{"formula": "interstitial H near the interface of SiO2 on Si0.75Ge0.25(001) strained to Si", "case": "2.0 Å into the amorphous SiO2 from interface 2, bonded to 1 O at charge +1, bonded to 1 H at charge -1", "xc": "hybrid DFT (HSE06)", "remark": "one site in one model; a metastable level; the defect moves or rebonds away from this site; its depth differs with its charge; this method missed its lab check", "thermodynamic charge transition level ε(0/-1) referenced to the Si0.75Ge0.25 valence band maximum [eV]": 0.59, "EC − Et (0/-1, Si0.75Ge0.25) [eV]": 0.32, "0/-1 trap level above the valence band edge of amorphous SiO2 [eV]": 4.86, "(0/-1) charge transition level below the CBM of amorphous SiO2 [eV]": 2.61}